With r2SCAN molecular dynamics, we obtain for the recoil ejection of OSiF3 from the surface of α-cristobalite SiO2(101) with 4.9 F per nm², then modified (O replaced by 2 F: 3.7 per nm²) (kick along the outward normal to the group OSiF3 as a whole, which has 1 O-Si bond to the surface and whose O lies 2.54 Å below the highest atom, 1.63 nm² cell at 0 K, one trajectory after a recoil of 13.1 eV) a potential energy change ΔV at 134.38 fs along the trajectory of 9.37 eV.
With ωB97X-D3(BJ), we obtain for the transition state of the gas-phase ligand exchange Ti(CH3)Cl3 + SiH(CH3)3 → TiH(CH3)Cl2 + SiCl(CH3)3 (singlet path) an unsigned imaginary frequency νi of 157 1/cm, a titanium–silicon interatomic distance for the additional bond joining the reactants of 3.06 angstrom, a Mayer bond order of the extra titanium–silicon bond connecting the two reactant fragments of 0.22 and a Hirshfeld charge of the first reactant fragment of -0.11 e.
With LAK on r2SCAN+rVV10 geometries, we obtain for 2H-MoSe2 (P63/mmc) with S on 1% of the Se sites (3.2×10²⁰ cm⁻³) (bulk layered crystal, periodic array of neutral dopants, at the undoped r2SCAN+rVV10 lattice, no spin-orbit coupling) (remark: not checked against measurements) a host-core-aligned shift of the valence band maximum (VBM) with doping of 0.004 eV, a spectral weight retained by the valence band edge of 100 %, a proportion of the VBM wavefunction residing on S of 0.3 %, a CBM energy of the doped crystal relative to the pristine CBM, after alignment at the host cores of 0.004 eV, a spectral weight retained by the conduction band edge of 100 % and a proportion of the CBM wavefunction residing on S of 0.2 %.
Calculations on an O atom (bonded to 4 In; 3.57 Å from the defect) at an O vacancy (charge 0; the missing O was bonded to 4 In; nearest metals In at 1.9 Å, In at 2.3 Å, In at 2.6 Å, In at 2.6 Å and In at 2.8 Å) in amorphous multicomponent oxide with In, Ga and Zn cations in a mole ratio of 3:1:1 with LAK on r2SCAN geometries (remark: such values missed their lab check; a learned potential made the glass; it may ionize in a larger cell) yield a ¹⁷O quadrupolar coupling constant C_Q of -1.43 MHz.
Calculations on the reaction Cu(hfac)(vtms)(g) + 1/2 AlH3(N(CH3)3)(g) → Cu(s) + 1/2 AlH2(hfac)(g) + 1/2 Hhfac(g) + vtms(g) + 1/2 N(CH3)3(g) (Hhfac: hexafluoroacetylacetone (enol), hfac: hexafluoroacetylacetonate, vtms: vinyltrimethylsilane, SiC5H12) with ωB97M(2) with measured sublimation enthalpies (remark: the same calculation in ωB97M-V missed its lab check) yield a ΔH_rxn(298 K) of -0.11 eV.
With RPBE//r2SCAN+rVV10, we obtain for the reaction CH3* + H* → CH4(g) (recombinative desorption) at two bonded surface atoms (In-CH3 and P-H) on otherwise clean InP(111)A with the 2×2 reconstruction (1.80 nm² cell) (remark: not checked against measurements) a net reaction energy to the desorbed, separated products of -0.63 eV, a ΔE_rxn (adsorbed products, before desorption) of -0.55 eV and an energy required to desorb the gaseous product of -0.08 eV.
Calculations on polar o-HfO2 with 6.25% of the cations replaced by Sn (clamped to the polar phase's (111) plane at 0% biaxial strain, in its own lowest orientation, one quasi-random Hf30Sn2O64 cell) with DFT-PBEsol (remark: not checked against measurements) yield an energy difference from the polar Pca2_1 film, E − E_film(Pca2_1) of 0.0 meV per formula unit.
With DFT-r2SCAN, we obtain for C diffusion along the Σ3(111)[1-10] symmetric tilt GB in bcc W (remark: this method missed its lab check) a segregation energy referenced to the solute's lowest-energy site in bulk W (negative values favor segregation) of -3.19 eV.
Calculations on Fe-on-In substitutional defect near the amorphous HfO2/amorphous In3GaZn2O8 heterointerface (0.7 Å into the amorphous In3GaZn2O8 from interface 2, at a site bonded to 6 O) with DFT-HSE06 (remark: one site in one model; includes a wider rearrangement of the stack) yield an effective correlation energy U_eff at charge state 0 of 1.59 eV.
With DFT-r2SCAN, we obtain for Ar bound to the Ti vacancy in Ti5Si3 [P63/mcm, #193] (the lowest of the inequivalent Ti sites, Ar next to 5 Ti and 3 Si) a shortest argon-titanium distance of 2.51 angstrom, a shortest argon-silicon distance of 2.97 angstrom and an off-center displacement of Ar from the vacancy at the nearest ideal Ti site of 1.65 angstrom.
Calculations on the reaction HCOOH* → HCO* + OH* on Rh(211) precovered with 9.4 CO per nm² (1.07 nm² cell) with rev-vdW-DF2 (remark: not checked against measurements) yield an energy of reaction with all species adsorbed separately of 0.46 eV.
With rev-vdW-DF2, we obtain for Al(CH3)2ClI* splitting into Al(CH3)ClI* and CH3* on the (110) facet of D0₂₃-ZrAl3, Al-terminated (remark: this method missed its lab check) a barrier height from the adsorbed reactant to the transition state of 1.02 eV.
With DFT-r2SCAN, we obtain for bcc Mo Σ5 (210)[001] symmetrical tilt grain boundary with Pt impurity (substituting on the most open Mo site, one solute atom per 0.89 nm²) (remark: this method missed its lab check) an energy change on moving the solute from a substitutional site in bulk Mo to the segregation site of -1.15 eV.
Calculations on the S-H pair (S_As–H_i) in zinc blende GaAs (net spin 0 μB at charge +2 and 1 μB at charge +1, in a metastable form at charge +2) with HISS (remark: one charge is never the lowest (negative U); the pair isn't bound at some charges; such barriers missed their lab check, and real ones can be far lower) yield a classical h⁺ capture barrier (CCD curve crossing, q_initial = +1) of 0.02 eV and a hole capture barrier from Marcus theory (initial charge state +1) of 0.00 eV.
Calculations on antipolar orthorhombic (Pbca) Hf0.5Zr0.5O2 doped with 6.25 cat.% Ca, charge-compensated by oxygen vacancies on 3.12% of the O sites (clamped to the polar phase's (111) plane at -2% biaxial strain, in its own lowest orientation, one quasi-random Hf15Zr15Ca2O62 cell) with r2SCAN+rVV10 yield an effective coordination number (ECN) of Ca of 6.1, a mean Ca bond length of 2.321 angstrom, an effective coordination number (ECN) of Hf of 6.6, a mean Hf bond length of 2.112 angstrom, an effective coordination number (ECN) of Zr of 6.6 and a mean Zr bond length of 2.130 angstrom.
With ωB97X-D3(BJ), we obtain for the transition state of the gas-phase oxidative addition Cu(hfac) + SiH2Cl2 → Cu(SiH2Cl)(hfac)Cl (triplet path; hfac: hexafluoroacetylacetonate) a length of the breaking Si–Cl bond of 3.31 angstrom, an order of the breaking silicon-chlorine bond from Mayer analysis of 0.07, a d(Cu–Si) of the forming bond of 2.84 angstrom, a MBO of the forming Cu–Si bond of 0.18, a d(Cu–Cl) of the forming bond of 2.13 angstrom and a MBO of the forming Cu–Cl bond of 1.00.
Calculations on an O atom (neighbours Ga at 2.03 Å (which has 5 O), In at 2.11 Å (5 O), In at 2.14 Å (5 O), In at 2.24 Å (4 O); 2.49 Å from the defect) at an O vacancy holding one H (charge +1; as H on metal; the missing O was bonded to 3 In; nearest metals In at 1.9 Å, In at 2.1 Å, In at 2.3 Å, In at 3.1 Å and Ga at 3.3 Å) in amorphous multicomponent oxide with In, Ga and Zn cations in a mole ratio of 2:1:1 with r2SCAN ΔSCF (remark: not checked against measurements; a learned potential made the glass; without the cell's charged background, about 0.2 eV higher per unit of positive charge) yield an O 1s binding energy relative to the average for oxygen in the defect-free film of 0.31 eV.
Calculations on gaseous Mo(OSi(CH3)(OSiH3)2)(OH)Cl4 with ωB97X-D3(BJ) yield a total dipole moment of 1.34 D.
Calculations on the recoil ejection of HfCl2 from the surface of amorphous HfO2 with 6.7 OH per nm², then modified (added HCl: 5.0 per nm²) (kick along the outward normal to the group HfCl2 as a whole, which has 4 Hf-O and 1 Hf-Cl bonds to the surface and whose Hf lies 1.85 Å below the highest atom, 1.19 nm² cell at 0 K) with HSE06 on r2SCAN geometries (remark: not checked against measurements; a learned potential made the glass) yield a rigid separation energy of neutral HfCl2 from the surface (no atoms relaxed) of 15.96 eV.
With LAK on r2SCAN geometries, we obtain for a Ga atom (bonded to 4 O; 3.96 Å from the defect) at an O vacancy (charge +2; the missing O was bonded to 3 Ga; nearest metals Ga at 1.9 Å, Ga at 2.1 Å, Ga at 2.4 Å, Ga at 3.1 Å and In at 3.3 Å) in amorphous In-Ga mixed oxide with a molar In-to-Ga ratio of 1:2 (remark: such values missed their lab check; a learned potential made the glass) a ⁷¹Ga quadrupolar coupling constant C_Q of -15.4 MHz.
Calculations on monoclinic ZrO2, space group P21/c, with Ca on 3.12% and W on 3.12% of cation sites (stress-free, one quasi-random Zr30CaWO64 cell) with DFT-PBEsol yield an orientationally averaged static dielectric constant, clamped cell of 21.2, a lowest eigenvalue of the clamped static dielectric tensor of 17.2, an intermediate principal static κ at fixed strain of 22.2 and a greatest principal value of the static relative permittivity tensor at zero strain change of 24.2.
Calculations on the reaction Cl(g) + H* → HCl(g) (abstraction by a radical) at a surface Si atom on H-covered Si(111) (1.15 nm² cell) with rev-vdW-DF2//r2SCAN+rVV10 (remark: r2SCAN+rVV10 missed its lab check on barriers; a lower path may exist; a state is metallic, and so sensitive to the k-mesh; other bonds change too) yield a transition-state energy relative to the separated reactants of -1.03 eV and a reverse energy barrier from the product state before desorption of 0.34 eV.
Calculations on the N-vacancy pair (N_i–V_Al) in Al5W [P6322, #182] (vacancy on the 2b Al site, in a hole beside the vacant site) with RPBE + defect scattering theory (remark: not checked against measurements; only the initial slope, as a whole at.% may add far less; probably only metastable against splitting into two defects) yield a direction-averaged residual resistivity per atomic percent in the dilute limit of 42.0 μΩ cm per at.%.
With r2SCAN+rVV10, we obtain for the reaction O-H* + Ta(NMe2)5 → O-Ta(NMe2)4* + HNMe2 (first ligand exchange) on α-Al2O3(0001) after chlorination, bearing 5.1 terminal Cl and 5.1 bridging OH per nm² (1.37 nm² cell) (remark: not checked against measurements; other bonds change too) a ΔE_rxn from the separated reactants to the separated products of -0.25 eV, a reaction energy ΔE, separated reactants → adsorbed products (before desorption) of -0.79 eV and an energy required to desorb the gaseous product of 0.55 eV.
Calculations on polar orthorhombic (Pca21) ZrO2 with Sc on 12.5% of the cation sites and compensating vacancies on 3.12% of the O sites (clamped to the polar phase's (001) plane at +2% biaxial strain, in its own lowest orientation, one quasi-random Zr28Sc4O62 cell) with r2SCAN+rVV10 yield an effective coordination number (ECN) of Sc of 6.0, a mean Sc bond length of 2.139 angstrom, an effective coordination number (ECN) of Zr of 6.4, a mean Zr bond length of 2.145 angstrom, an effective coordination number (ECN) of O of 3.3 and a mean O bond length of 2.146 angstrom.
Calculations on B at the Si position in zircon-type HfSiO4 (net spin 1 μB at charge 0 and 0 μB at charge -1) with DFT-r2SCAN (remark: from an extrapolated curve; such barriers missed their lab check, and real ones can be far lower) yield a classical h⁺ capture barrier (CCD curve crossing, q_initial = -1) of 0.00 eV and a hole capture barrier from Marcus theory (initial charge state -1) of 0.01 eV.
With DFT-r2SCAN, we obtain for the Al-F pair (Al_Y–F_O) in cubic Y2O3 [Ia-3, #206] (charge 0, C1 symmetry, atom: the defect's Al, with 4 O as neighbours) a highest single-atom vibrational wavenumber with all other atoms frozen of 463 1/cm, a single-atom vibrational frequency along the axis of intermediate stiffness with all other atoms frozen of 432 1/cm and a ν̃_E (softest axis, all other atoms fixed) of 401 1/cm.
With r2SCAN+rVV10, we obtain for perovskite CaTiO3 with 1 substitutional In_Ti and 1 interstitial H in 8 formula units (lowest arrangement found, stress-free, space group P1) (remark: not checked against measurements) a mean calcium–ligand distance of 2.450 angstrom, a min. Ca bond length of 2.271 angstrom, an ECN of Ca of 7.3, a largest deviation of Ca from its ideal lattice site of 0.40 angstrom, a mean titanium–ligand distance of 1.943 angstrom and a min. Ti bond length of 1.833 angstrom.
With HSE06 on r2SCAN+rVV10 geometries, we obtain for polar orthorhombic (Pca21) ZrO2 with N on 3.12% of the anion sites and compensating vacancies on 1.56% of the O sites ((111) film at +2% biaxial strain, Zr32O61N2 cell, uniform polarization reversal with the polar and spacer layers swapping roles) a calculated E_gap (at the transition state) of 4.32 eV.
With r2SCAN ΔSCF on HSE06 geometries, we obtain for an O atom (bonded to 1 H at 0.96 Å, 1 Zn at 2.20 Å and 1 In at 2.21 Å; bonded to the added H; 4.7 Å into the amorphous InGaZnO4 from the interface) at a Ga vacancy with added 2 H (charge -1; 2.3 Å into the amorphous InGaZnO4 from the interface) in a stack of amorphous Al2O3 on amorphous InGaZnO4 (remark: atoms' shifts narrowly missed their lab check; one small model of the interface; includes a wider rearrangement of the stack; an unsure alignment; the passivant doesn't stay bonded at the defect) an O 1s BE shift (reference: mean peak position inside the amorphous InGaZnO4, defect absent) of 1.31 eV.
With DFT-HSE06, we obtain for As on Si's site next to vanadium (V, which isn't a vacancy) on Si's site in 4H-SiC [P63mc] (4H polytype, charge 0, spin 1, on the hexagonal site of Si and the quasi-cubic site of Si, about Cs symmetry, nucleus: Si with 4 C at 1.85 to 1.90 Å, 3.02 Å from the atom with the most spin, mean of 2 alike) a N↑ − N↓ in the atom's Voronoi cell of 0.008 electrons, a PAW-sphere s spin population of the atom of 0.004 electrons and a spin-up minus spin-down p occupation in the atom's PAW sphere of 0.004 electrons.
Calculations on an In atom (bonded to 6 O; 3.24 Å from the defect) at interstitial H (charge -1; as H on metal; nearest metals In at 1.9 Å, In at 1.9 Å, In at 3.2 Å, In at 3.2 Å and In at 3.5 Å) in amorphous In-Zn mixed oxide with a molar In-to-Zn ratio of 5:1 with DFT-r2SCAN (remark: not checked against measurements; a learned potential made the glass; usually not the lowest form at this charge; includes a lasting rearrangement of the glass; without the cell's charged background, about 0.2 eV higher per unit of positive charge; with the core hole its sign may differ) yield an initial-state In 1s binding energy relative to the average for indium in the defect-free film of 0.22 eV and an In 1s binding energy shift without final-state effects, relative to the same atom in the absence of the defect of 0.01 eV.